TiMoAl$_{2}$ (Pmmm) / r2SCAN / ρ: 5.35 g/cm^3 / cohesive energy: 4.74 eV atom⁻¹ / density of states at the Fermi level: 0.476 per eV per atom
Hf$_{2}$Zr$_{2}$Mn$_{6}$InGa (P-3m1) / r2SCAN / E$_{f}$: -0.2 eV atom⁻¹